HSE06 on r2SCAN geometries run on InGaZnO4 (amorphous, low density, 4.75 g/cm³), O atom (bonded to 1 In, 1 Ga and 1 Zn; 3.79 Å from the defect) at an O vacancy holding one H (charge +1; as H on metal; the missing O was bonded to 2 Ga and 1 Zn; nearest metals Zn at 2.0 Å, Ga at 2.5 Å, Ga at 3.3 Å, In at 3.6 Å and In at 3.7 Å) (remark: such values missed their lab check; a learned potential made the glass; includes a lasting rearrangement of the glass) finished: ¹⁷O C_Q = 3.79 MHz